formula	symmetry	functional	result
NaEu(SO4)2	P21/m, no. 11	r²SCAN	closest S–O contact distance 1.45 Å; closest Eu–O contact distance 2.34 Å; closest Na–O contact distance 2.34 Å
RaSbO2At	Cmcm, no. 63	r2SCAN+rVV10	closest Sb–O contact distance 2.11 Å; closest Ra–O contact distance 2.80 Å; closest Ra–At contact distance 3.62 Å
Mo2O5	I-4, no. 82	r2SCAN+U	closest Mo–O contact distance 1.73 Å
ScCo4Zn8	I4/mmm, no. 139	r²SCAN	closest Co–Co contact distance 2.43 Å; closest Co–Zn contact distance 2.47 Å; closest Sc–Zn contact distance 2.86 Å
Ca2GeAs2	Cmc21, no. 36	r²SCAN	closest Ge–As contact distance 2.47 Å; closest Ca–As contact distance 2.98 Å
Rb2LiGeBr5	Cmc21	r2SCAN+rVV10	closest Li–Br contact distance 2.44 Å; closest Ge–Br contact distance 2.60 Å; closest Rb–Br contact distance 3.30 Å
LiBaPuO3	P21/m, no. 11	r²SCAN	closest Li–O contact distance 1.88 Å; closest Pu–O contact distance 2.31 Å; closest Ba–O contact distance 2.74 Å
Rh2CuTe	I4/mmm, no. 139	r²SCAN	closest Rh–Cu contact distance 2.72 Å; closest Rh–Te contact distance 2.72 Å
Rb3Cd2MnCl9	P-3m1, no. 164	r2SCAN+U+rVV10	closest Mn–Cl contact distance 2.51 Å; closest Cd–Cl contact distance 2.59 Å; closest Rb–Cl contact distance 3.62 Å
SrCaZn	P4/nmm, no. 129	r²SCAN	closest Ca–Zn contact distance 3.18 Å; closest Sr–Zn contact distance 3.36 Å
CsAlSe2	C2/c, no. 15	r2SCAN+rVV10	closest Al–Se contact distance 2.39 Å; closest Cs–Se contact distance 3.74 Å
Mg2VGa3	Cmcm, no. 63	r²SCAN	closest Ga–Ga contact distance 2.56 Å; closest V–Ga contact distance 2.59 Å; closest Mg–Ga contact distance 2.96 Å